DFT results

According to HSE06 on r2SCAN geometries, an In atom (bonded to 6 O; 3.68 Å from the defect) at an O vacancy holding one H (charge -1; as H on metal; the missing O was bonded to 1 In, 1 Ga and 2 Zn; nearest metals Zn at 1.7 Å, Zn at 1.8 Å, Ga at 1.8 Å, In at 2.6 Å and Zn at 3.3 Å) in a-InGaZnO4 obtained at a quenching rate of 270 K ps⁻¹ (remark: such values missed their lab check, which had only other elements; a learned potential made the glass; it may ionize in a larger cell; metals trap two of the electrons, and in HSE06 such forms are almost never as stable as charge +1) has a ¹¹⁵In quadrupolar coupling constant C_Q of -132 MHz.
According to DFT (PBEsol), the band of the As-H stretch of AsH bonded to three Al (one mode per cell) at the reacting site after the step AsH2C(CH3)3(g) → AsHC(CH3)3* + H* (at two bonded surface atoms (bare Al and bare As)) on clean AlAs(110) (simulation cell of 1.4 nm²) (remark: the product may have lower forms) has a ν̃_harm of 2125 1/cm.
According to DFT (r2SCAN), a Ga atom (bonded to 4 O at 1.80 to 1.94 Å) in amorphous oxide of In and Ga in the atomic ratio 1:5 (defect-free, melt-quenched sample 2) (remark: such values missed their lab check; a learned potential made the glass) has a ⁷¹Ga quadrupolar coupling constant C_Q of -22.7 MHz and a quadrupolar asymmetry parameter η_Q of 0.62.
According to DFT (LDA), Pbca HfO2 doped with 6.25% Si on the cation sublattice plus 3.12% uncompensated vacancies on the O sublattice (fully relaxed, single Hf30Si2O62 SQS) (remark: not checked against measurements) has an energy relative to the polar o-phase (Pca2_1) of 6.1 meV per formula unit.